At the MS0 level, CoAu7Si2 (I4/mmm, tetragonal) (constrained to the CoPt7Si2 lattice) (remark: doubtful) shows a density of states within about 0.2 eV of the Fermi energy of 0.359 states/eV per atom and a degree of spin polarisation around EF of -13.41 %.
According to hybrid DFT (HSE06), ZnHgV2O7 (C2) (C2 order with 33% unlike pairs) has a lowest photon energy hν with α ≥ 10 μm⁻¹ of 3.632 eV, a R(589 nm) of 14.77 %, a real refractive index (589 nm) of 2.248, a 589 nm extinction coefficient of 0.000, a real refractive index (193 nm) of 2.367 and a 193 nm extinction coefficient of 1.133.
At the PET-OMAD-S (machine-learned potential) level, Ta2Nb2MoP5 (P-6m2, hexagonal) (P-6m2 ordering, 7% unlike pairs) shows a ΔHf of -0.99 eV atom⁻¹.
At the DFT (r2SCAN) level, ordered Ba0.5Sr0.5GaH5 (Imm2, orthorhombic) shows a conduction-band effective mass of 0.36 mₑ.